First-principles data

DFT-r2SCAN gives Mn6GeSi [P4/mmm] an energy released on F2 uptake of 8.62 eV per molecule and a F2 mass uptake (step 1) of 4.4 %.